First-principles data

[DFT-PBEsol] GaN₅Sr₆ (space group P6₃/mcm, #193), C replacing N (C_N) (3-fold site), 1-in-10 replacement: net spin moment of the cell = 1 μB, largest spin moment on one atom = 0.305 μB